Simulation summary

[PBEsol] Co4PdNi (P-6m2): c13 = 135.3 GPa, c33 = 412.2 GPa, c44 = 89.46 GPa, maximum site-projected spin moment = 1.770 Bohr magnetons, Hill-averaged Poisson ratio = 0.297, longitudinal sound velocity vl (polycrystalline) = 6.141 km s⁻¹
[r2SCAN] Al2Fe9Si (P-3m1): c13 = 76.37 GPa, c33 = 339.8 GPa, c44 = 60.89 GPa, maximum site-projected spin moment = 2.587 Bohr magnetons, Hill-averaged Poisson ratio = 0.312, longitudinal sound velocity vl (polycrystalline) = 6.234 km s⁻¹
[PBEsol] Sc4GaN5 (I-4m2): c13 = 133.5 GPa, c33 = 195.5 GPa, c44 = 65.98 GPa, Hill-averaged Poisson ratio = 0.359, longitudinal sound velocity vl (polycrystalline) = 7.466 km s⁻¹, polycrystalline shear wave velocity = 3.500 km s⁻¹
[PBEsol] LiCd2AlTe4 (I-42m): c13 = 29.69 GPa, c33 = 44.54 GPa, c44 = 19.13 GPa, Hill-averaged Poisson ratio = 0.330, longitudinal sound velocity vl (polycrystalline) = 3.231 km s⁻¹, polycrystalline shear wave velocity = 1.628 km s⁻¹
[PBEsol+D3] K2BrI (P4/mmm): c13 = 4.44 GPa, c33 = 41.45 GPa, c44 = 4.26 GPa, Hill-averaged Poisson ratio = 0.293, longitudinal sound velocity vl (polycrystalline) = 2.992 km s⁻¹, polycrystalline shear wave velocity = 1.619 km s⁻¹
[rVV10] NiPd3Mn4 (I4/mmm): c13 = 132.2 GPa, c33 = 158.1 GPa, c44 = 82.93 GPa, maximum site-projected spin moment = 3.879 Bohr magnetons, MAE (positive for easy axis) = -0.040 meV/atom, magnetocrystalline anisotropy energy density (positive for an easy axis) = -0.434 MJ/m³
[r2SCAN] CoAu2MgC (P4/mmm), lattice parameters set to MgRh2CoC values: c13 = 173.0 GPa, c33 = 400.3 GPa, c44 = 39.76 GPa, maximum site-projected spin moment = 1.275 Bohr magnetons, Hill-averaged Poisson ratio = 0.396, longitudinal sound velocity vl (polycrystalline) = 5.346 km s⁻¹
[PBEsol] ScRbSSe (R3m): c13 = 27.37 GPa, c33 = 93.02 GPa, c44 = 30.44 GPa, Hill-averaged Poisson ratio = 0.244, longitudinal sound velocity vl (polycrystalline) = 4.655 km s⁻¹, polycrystalline shear wave velocity = 2.708 km s⁻¹
[r2SCAN] Mg4Rb2Cs2Sb3As (I4mm): c13 = 11.76 GPa, c33 = 25.70 GPa, c44 = 7.60 GPa, Hill-averaged Poisson ratio = 0.243, longitudinal sound velocity vl (polycrystalline) = 3.080 km s⁻¹, polycrystalline shear wave velocity = 1.796 km s⁻¹
[PBEsol] CdCaOS (P63mc): c13 = 49.72 GPa, c33 = 107.6 GPa, c44 = 27.72 GPa, Hill-averaged Poisson ratio = 0.318, longitudinal sound velocity vl (polycrystalline) = 5.027 km s⁻¹, polycrystalline shear wave velocity = 2.597 km s⁻¹
[SOGGA] In2Al4As5P (P3m1): c13 = 38.04 GPa, c33 = 139.8 GPa, c44 = 26.67 GPa, Hill-averaged Poisson ratio = 0.295, estimated Vickers hardness (empirical correlation) = 4.990 GPa, longitudinal sound velocity vl (polycrystalline) = 5.142 km s⁻¹
[PBEsol] Ca2VO4 (I4/mmm): c13 = 108.5 GPa, c33 = 261.0 GPa, c44 = 84.95 GPa, maximum site-projected spin moment = 0.581 Bohr magnetons, Hill-averaged Poisson ratio = 0.273, longitudinal sound velocity vl (polycrystalline) = 8.353 km s⁻¹
[PBEsol] Ni2CoTiGe2 (P4mm): c13 = 136.6 GPa, c33 = 284.8 GPa, c44 = 25.95 GPa, maximum site-projected spin moment = 0.985 Bohr magnetons, Hill-averaged Poisson ratio = 0.376, longitudinal sound velocity vl (polycrystalline) = 5.306 km s⁻¹
[HSE06+D3(BJ)] 3R-NbS2 (R3m): c13 = 9.53 GPa, c33 = 75.82 GPa, c44 = 18.74 GPa, Hill-averaged Poisson ratio = 0.240
[PBEsol] AuEuTeF (P4/nmm): c13 = 55.23 GPa, c33 = 61.78 GPa, c44 = 10.13 GPa, maximum site-projected spin moment = 6.736 Bohr magnetons, Hill-averaged Poisson ratio = 0.398, longitudinal sound velocity vl (polycrystalline) = 2.852 km s⁻¹
[r2SCAN] LiMnBi (P4/nmm) (remark: not the ground state): c13 = 20.40 GPa, c33 = 50.98 GPa, c44 = 21.57 GPa, maximum site-projected spin moment = 4.626 Bohr magnetons, mL (most magnetic element) = 0.037 Bohr magnetons, Hill-averaged Poisson ratio = 0.246